| Compound | Case | Method | Remark | Lowest-energy charge state over the entire In$_{0.5}$Ga$_{0.5}$As bandgap [e] |
|---|---|---|---|---|
| O_i near the Al$_2$O$_3$/In$_{0.5}$Ga$_{0.5}$As(001) interface with As termination | 5.2 Å into the amorphous Al2O3 from interface 2, the lower As-terminated (001) face of In0.5Ga0.5As against Al2O3, bonded to 3 Al at charge -2 | DFT (r2SCAN) | one site in one model; shallow levels aren't counted | -2 |